| compound | symmetry | case | functional | distance from the Mn atom to its nearest neighbour, O (charge -3) [Å] |
|---|---|---|---|---|
| HfZrO4 | Cmmm | interstitial Mn | HSE06 | 2.00 |